Computed values

* HCOO adsorbed on Ru(0001) precovered with 1.9 (Cp) per nm², 1.59 nm² cell: r²SCAN+rVV10//rev-vdW-DF2 (remark: the same calculation in rev-vdW-DF2 missed its lab check on clean surfaces) formation energy relative to H$_2$O(g), CH$_4$(g) and H$_2$(g) 0.46 eV
* Al(N(CH3)2)(acac) adsorbed on Al-terminated θ-CuAl2(001), acac: acetylacetonate: r²SCAN+rVV10//rev-vdW-DF2 (remark: the same calculation in rev-vdW-DF2 missed its lab check) formation energy with Al(s), CH$_4$(g), H$_2$O(g), NH$_3$(g) and H$_2$(g) as reference species 3.94 eV